Computed values

With r²SCAN on HSE06 geometries, we obtain for calcium on the aluminum site adjacent to scandium on the aluminum site ($\mathrm{Ca_{Al}}$–$\mathrm{Sc_{Al}}$) in w-aluminum nitride (charge +1, spin 1, about Cs symmetry, nucleus: Al with 4 N at 1.85 to 1.94 Å, 1.94 Å from the atom with the most spin, mean of 2 alike) a quadrupole coupling eQVzz/h of ²⁷Al of 8.79 MHz and a net spin on the atom (in its Voronoi cell) of -0.003 electrons.